{"compound": "bare hexagonal La2O3(0001)", "system": "surface O atom (bonded to 3 La, and to Si of the adsorbate; 0.7 Å above the adsorbate-free surface's top heavy atom; one of 2 alike) beside reacted Si2Cl6 (split into Cl4Si2 (on La and O) and 2 × Cl (on La)), coverage 0.83 per nm²", "method": "r2SCAN ΔSCF on r2SCAN+rVV10 geometries", "remark": "its lab check passed, but had no case like this; the substrate's O line converged slowly; other products may be lower", "initial-state contribution to the O 1s core-level shift relative to the substrate peak [eV]": 1.46}